DFT results

Y3Tl5 in Cmcm (r2SCAN cell and atomic positions, with c > a > b) was studied in LAK, where its ballistic conductance per unit area across the (001) plane equals 0.328 ×10¹⁵ S/m², its ballistic conductance per unit area across the (100) plane equals 0.329 ×10¹⁵ S/m², its ballistic conductance per unit area across the (010) plane equals 0.300 ×10¹⁵ S/m², its ballistic conductance per unit area across the (110) plane equals 0.315 ×10¹⁵ S/m², its ballistic conductance per unit area across the (101) plane equals 0.316 ×10¹⁵ S/m² and its ballistic conductance per unit area across the (011) plane equals 0.318 ×10¹⁵ S/m².

Within r2SCAN, interstitial H in non-crystalline Ga-Zn oxide of metal ratio Ga:Zn = 1:1 (charge state q = +1, hydroxyl with r(O–Ga) = 1.89, 1.92 Å and r(H···O) = 1.96 Å to the next O) (remark: a learned potential made the glass; this method's wavenumbers just missed their lab check) is found to have an O-H stretching vibration wavenumber without anharmonic correction of 3415 cm⁻¹, an O–H distance of 0.982 Å and a q_Bader(H) of 0.62 e.

Interstitial Ni in C in Fd-3m (neutral) was studied in HSE06 (remark: from a small supercell, whose images affect the defect strongly; rough, as an atom is too loosely held to be harmonic), where its k_stretch(Ni–C) for the 3 nearest C atoms equals 26.4 eV/Å² and its radial spring constant between nickel and the 4th to 6th closest carbon atoms equals 23.4 eV/Å².

Within B2GP-PLYP-D3(BJ)//ωB97X-D3(BJ), the gas-phase ion-pair formation e⁻ + InMe(OSiH3) → InMe⁺ + SiH3O⁻ + e⁻ (remark: not checked against measurements) is found to have a thermochemical onset at 0 K of 6.93 eV.